pristine Ru(0001), surface Ru atom (bonded to 9 Ru, and to C of the adsorbate; 0.1 Å above the adsorbate-free surface's top heavy atom; one of 2 alike) beside reacted RuCpEt(CO)2 (split into C8H10ORu (on Ru) and CO (on Ru)), adsorbed at an areal density of 0.99/nm² | PBEsol ΔSCF on r²SCAN+rVV10 geometries (remark: its lab check passed, but had no case like this; other products may be lower) | Ru 3d5/2 core-level binding energy (CLBE, Fermi-level reference, aligned to one measured peak) 279.61 eV | ΔE_B(Ru 3d5/2) relative to the substrate line -0.39 eV
bare RuAl(110), surface Ru atom (bonded to 6 Al and 4 Ru, and to 2 C of the adsorbate; 0.2 Å above the adsorbate-free surface's top heavy atom) beside reacted MgCp2 (split into C5H5Mg (on Al and Ru) and C5H5 (on Ru)), coverage 1.00 per nm² | PBEsol ΔSCF on r²SCAN+rVV10 geometries (remark: its lab check passed, but had no case like this; its calibration, in a metal, may not carry over; other products may be lower) | Ru 3d5/2 core-level binding energy (CLBE, Fermi-level reference, aligned to one measured peak) 278.98 eV
bare a-InGaZnO4 surface, Ru atom (bonded to 4 O, and to 2 O of the surface) of intact adsorbed RuO4, adsorbed at an areal density of 0.86/nm² | HSE06 ΔSCF on r²SCAN+rVV10 geometries (remark: its lab check passed, but had no case like this; one small patch, and a learned potential made the glass; its calibration, in a metal, may not carry over; less sure, as electrons probably drifted into a level that the hole pulls down; functionals disagree widely; less sure for a transition metal in a compound) | Ru 3d5/2 BE (vs. E_vac of the adsorbate-free surface, one-point calibration to experiment) 293.95 eV
Ir(111), with a quarter layer of O in fcc hollows (2×2), Ru atom (bonded to 4 O) of intact adsorbed RuO4, coverage 0.98 per nm² | r²SCAN ΔSCF on r²SCAN+rVV10 geometries (remark: its lab check passed, but had no case like this; its calibration, in a metal, may not carry over; a bond of the surface opens; less sure for a transition metal in a compound) | Ru 3d5/2 core-level binding energy (CLBE, Fermi-level reference, aligned to one measured peak) 282.45 eV